Simulation summary

[PBEsol] TiPd2Zn (space group I4/mmm), Zr substituting for Ti (ZrTi), sublattice concentration 1/8: ΔE_sub = -0.10 eV
[PBEsol] CrAl12, slab cut parallel to the (001) plane, around 8 Å in thickness: spin polarization ratio near the Fermi energy = -18.37 %, maximum atom-resolved spin moment = 0.828 μ_B
[PBEsol] SnSb3(10-11) surface (space group R-3m), film 12.3 angstroms in thickness: WF = 4.25 eV
[r2SCAN] MgIn2GeO6 (space group R3), neutral vacancy on the O sublattice (VO) (site 1 of 2), supercell of 40 atoms: mean outward relaxation of the nearest neighbours around the defect = -0.037 Å, displacement d_max of the most displaced host atom = 0.428 Å